Calculated properties

hexagonal lanthanum oxide (No. 164), nearest-neighbor Y_La–V_O pair, charge +1, spin 1/2, on the O site with 6 La at a mean 2.73 Å, about Cs symmetry, nucleus: La with 7 O at 2.35 to 2.78 Å, 6.14 Å from the atom with the most spin, mean of 2 alike by HSE06 hybrid DFT (remark: the isotropic part lacks core polarization) => isotropic ¹³⁹La hyperfine coupling a 12.0 MHz, axial ¹³⁹La hyperfine coupling b (A∥ = a + 2b) 0.20 MHz